crystal  case  theory  remark  result
TiN(111) surface with a full O monolayer at bulk-continuation N sites, one in three O present as O-H  reaction O-H* + Hf(MeCp)2Me(OMe) → O-Hf(MeCp)2(OMe)* + CH4 (Hf(MeCp)2Me(OMe) = methoxo(methyl)bis(methylcyclopentadienyl)hafnium), 1.62 nm² surface unit cell  RPBE//r2SCAN+rVV10  not checked against measurements  ΔEr for forming the adsorbed products from the non-interacting reactants 0.16 eV; reaction energy including product desorption, relative to the separated reactants 0.07 eV; desorption energy of the gaseous by-product -0.09 eV
β-Si3N4(0001) with mixed OH/NH termination (6.0 and 6.0 groups per nm², respectively)  reaction Ru(C6H6)(chd) → Ru(C6H6)* + chd (Ru(C6H6)(chd) = (benzene)(1,3-cyclohexadiene)ruthenium), 1.50 nm² surface unit cell  optB88-vdW//r2SCAN+rVV10  not checked against measurements; the slab has a lower form  ΔEr for forming the adsorbed products from the non-interacting reactants 2.54 eV; reaction energy including product desorption, relative to the separated reactants 2.65 eV; desorption energy of the gaseous by-product 0.11 eV
amorphous HfO2 with 6.7 OH/nm²  reaction [C2H2N3]* + HfCp(NMe2)3 → NMe2* + [C2H2N3]Hf(C5H5)(NMe2)2* (HfCp(NMe2)3 = (cyclopentadienyl)tris(dimethylamido)hafnium) at a full inhibitor layer of 1,2,4-triazole (bound by triazole + OH* → C2H2N3* + H2O; 4.2 per nm²), less one molecule per cell,, 1.19 nm² surface unit cell  HSE06-D3(BJ)//r2SCAN+rVV10  not checked against measurements; one patch of a glass that a learned potential made  ΔEr for forming the adsorbed products from the non-interacting reactants -0.82 eV
Mo (110), bare  reaction [O]* + Mo(CO)6 → [O]Mo(CO)5* + CO at a full inhibitor layer of acetic acid (bound by AcOH → C2H3O* + O* + ½ H2; 3.9 per nm²), 1.54 nm² surface unit cell  optB88-vdW//r2SCAN+rVV10  not checked against measurements  ΔEr for forming the adsorbed products from the non-interacting reactants -0.52 eV; reaction energy including product desorption, relative to the separated reactants 0.34 eV
(0001) surface of wurtzite CoO bearing 5.7 bridging OH groups per square nanometre, representing cobalt native oxide  reaction Mo(cht)(CO)3 → Mo(cht)(CO)2* + CO (Mo(cht)(CO)3 = tricarbonyl(cycloheptatriene)molybdenum), 1.40 nm² surface unit cell  optB88-vdW//r2SCAN+rVV10  not checked against measurements; this method nearly closes the oxide's gap  ΔEr for forming the adsorbed products from the non-interacting reactants -0.74 eV; reaction energy including product desorption, relative to the separated reactants 0.32 eV; ΔE_rxn (separated reactants → separated products, surface annealed) -0.08 eV; desorption energy of the gaseous by-product 1.06 eV
a-Ta2O5, 4.7 OH·nm⁻², with O-Ru(C5H5)(CO)2* from CpRu(CO)2Et (O-H* + RuCpEt(CO)2 → O-Ru(C5H5)(CO)2* + C2H6)  reaction Ru(C5H5)(CO)2* + H2 → RuH(CO)2* + CpH, 1.27 nm² surface unit cell  rev-vdW-DF2//r2SCAN+rVV10  not checked against measurements; one patch of a glass that a learned potential made; the slab has a lower form  reaction energy including product desorption, relative to the separated reactants 1.00 eV
amorphous SiO2 with 4.1 OH/nm²  reaction O-H* + Mn(iPr-amd)2 → O-Mn(iPr-amd)* + HiPr-amd (Mn(iPr-amd)2 = bis(N,N'-diisopropylacetamidinato)manganese), 1.45 nm² surface unit cell  optB88-vdW//r2SCAN+rVV10  not checked against measurements; one patch of a glass that a learned potential made; the slab has a lower form  ΔEr for forming the adsorbed products from the non-interacting reactants -2.60 eV; reaction energy including product desorption, relative to the separated reactants -0.60 eV; ΔE_rxn (separated reactants → separated products, surface annealed) -0.88 eV; desorption energy of the gaseous by-product 1.99 eV
W (110), bare  reaction [C6H5N]H* + Hf(OiPr)4 → [C6H5N]Hf(OiPr)3* + iPrOH (Hf(OiPr)4 = tetraisopropoxohafnium) at a full inhibitor layer of aniline (bound by aniline → C6H6N* + ½ H2; 2.7 per nm²), 1.48 nm² surface unit cell  rev-vdW-DF2//r2SCAN+rVV10  not checked against measurements  ΔEr for forming the adsorbed products from the non-interacting reactants -0.74 eV